v2-sregTM run on Al3Ta5 [Fmmm] finished: density of states within about 0.4 eV of the Fermi level = 0.505 states/eV per atom
PET-MAD-S 1.6 (machine-learned potential) run on SnPtSc2 [P21/m] finished: volume = 20.8 Å³ per atom
GAM run on CoHf6P2 [P31m], Nb_Hf (14-fold site), 1 of 18 replaced finished: substitution energy = 0.00 eV
MVS run on MoWS3Se [P-6m2], vanadium incorporated on the tungsten sublattice (site 2 of 2), 1 of 6 replaced finished: calculated gap between filled and empty levels = 0.000 eV
SevenNet-0 (machine-learned potential) run on sodium gallate (010) [Pna21], t_film = 7.2 Å finished: surface energy = 1.02 J/m²
HISS+SOC run on cesium lead tribromide (100) [Cmcm], t_film = 8.9 Å finished: electron affinity = 3.20 eV
DFT (PBEsol) run on Nb3AsP2 [Fdd2], (100) surface, 4.8 Å film finished: mean distance to the nearest neighbour = 2.505 Å, distance between the film's outermost nuclei = 4.292 Å, shortest distance between two atoms = 2.440 Å
OFR2 run on Mg3Pt12Ag [P4/mmm], neutral Pt vacancy (site 2 of 5), 32-atom cell, from the pure elements (remark: doubtful: it includes the strain energy of another functional's geometry) finished: defect formation energy = 1.34 eV
DFT-LDA run on Al4Nb7TiC4 [P3m1] finished: density of states within about 0.4 eV of the Fermi level = 0.367 states/eV per atom
DFT (PBEsol) run on SnPdZr (010) [Pnma], t_film = 6.8 Å finished: density of states within about 0.2 eV of the Fermi level = 0.959 states/eV per atom
TM run on W2SeTe3, Mo substituting for W (next to 2 Se and 4 Te) in a sheet, 1 in 12 (remark: doubtful) finished: electron affinity = 3.86 eV
HSE06 hybrid DFT run on SnGeZrF8 [Cm] finished: hole mass (harmonic mean over directions) = 1.383 m_e
DFT (PBEsol) run on Co3NbTi2 [Imma] finished: energy of formation = -0.34 eV per atom
optB88-vdW run on Sc8Si [I4/mmm] finished: density of states within about 0.4 eV of the Fermi level = 1.626 states/eV per atom
DFT (PBEsol) run on Pb12Mg3Te2S10Se3 [Cm], intermediate pair finished: interaction energy of the pair (negative for attraction) = -0.025 eV
r2SCAN meta-GGA run on K2Zn3O4 [C2/c], neutral Zn vacancy (site 1 of 2), 36-atom cell, from the pure elements finished: defect formation energy = 4.66 eV
TM run on BiFr3, (110)-oriented slab, around 10 Å in thickness (remark: doubtful) finished: density of states within about 0.2 eV of the Fermi level = 0.667 states/eV per atom
HSE06+D3(BJ) run on CoMnO4 [C2/m], free-standing 2D crystal, thickness of 3 layers (remark: doubtful: this k-mesh is coarse for a metal) finished: electron affinity = 6.80 eV
r2SCAN meta-GGA run on SnPd5Mg6 [C2/m] finished: lattice constant a = 8.054 Å, lattice constant b = 13.40 Å, lattice constant c = 4.464 Å
AM05 run on NbRb3SeTe3 [R3m], neutral Va_Nb, 32-atom cell, μi = μi(pure element) (remark: doubtful: it includes the strain energy of another functional's geometry) finished: defect formation energy = 2.49 eV
SOGGA run on Ga4Al3AsSb6 [Cm], In substituting for Ga (site 3 of 4), 1 in 12 finished: calculated gap between filled and empty levels = 0.000 eV
r2SCAN meta-GGA run on Zn2AgSc [Fm-3m], neutral Sc_Ag, 32-atom host supercell finished: density of states within about 0.4 eV of the Fermi level = 0.402 states/eV per atom
GAM run on Al2CoS4 [I41/amd], Ge_Al, 1 of 8 replaced (remark: not the ground state) finished: substitution energy = 1.11 eV
r2SCAN meta-GGA run on TiHf2C2 (001) [C2/m], t_film = 5.9 Å finished: calculated band gap = 0.00 eV
r2SCAN meta-GGA run on lithium iodate [P3], Co_Li, 1 of 6 replaced finished: lattice constant a = 5.455 Å, lattice constant c = 5.155 Å, mean distance from the doped site to its 6 nearest neighbours = 2.128 Å, change in volume per atom = 0.959 %
r2SCAN+SOC run on BiIn3Ag2 [Fmm2] finished: density of states within about 0.2 eV of the Fermi level = 0.415 states/eV per atom
PET-OMat-S (machine-learned potential) run on Bi2MnGeS6 [R3], neutral Mn_Bi (site 2 of 2), 30-atom cell, μi = μi(pure element) (remark: not the ground state) finished: defect formation energy = 0.05 eV
DFT (PBEsol) run on PtFr5PoO2 [P4/mmm], neutral Va_Pt, 36-atom host supercell (remark: doubtful: the average over energy may be far from the value at the Fermi level itself, and can even change the other way) finished: density of states within about 0.4 eV of the Fermi level = 0.479 states/eV per atom
BEEF-vdW run on RuTa8 (110) [I4/mmm], t_film = 13.8 Å (remark: doubtful: it includes the strain energy of another functional's geometry) finished: surface energy = 2.72 J/m²
DFT (PBEsol) run on MnCrVSi [F-43m], neutral Va_V, 32-atom host supercell finished: density of states within about 0.4 eV of the Fermi level = 0.792 states/eV per atom, spin polarisation near the Fermi level = -33.54 %, net spin moment of the cell = 18.95 μB, largest spin moment on one atom = 1.723 μB
BLYP run on SrBa2SeO6 (110) [Fm-3m], t_film = 5.9 Å finished: electron affinity = 1.73 eV
r2SCAN meta-GGA run on Pt2Co3Ru3Al8 [I4/mmm] finished: volume = 12.8 Å³ per atom